crystal, symmetry, system, method, result, experimental value
In, Im-3m, -, PBE, lattice constant a 3.823 angstrom; density ρ 6.826 g/cc; mean nearest-neighbor separation 3.311 angstrom; average distance from In to its 8 nearest neighbors 3.311 angstrom, "In (face-centred tetragonal, I4/mmm): density 7.31 g/cm³ (293 K)"
GeSi₄, "Cm, #8", -, PBE, lattice constant a 6.774 angstrom; b 3.912 angstrom; cell length c 16.09 angstrom, -
Mg₅Zn₂O₇, "P1̄, #2", -, PBE, lattice constant a 3.024 angstrom; b 6.751 angstrom; cell length c 7.404 angstrom, -
TaNbCN, P3m1, under -2.4% of biaxial strain in the (0001) plane (on the ordered crystal's own axes), PBE, lattice constant a 3.189 angstrom; cell length c 6.037 angstrom, -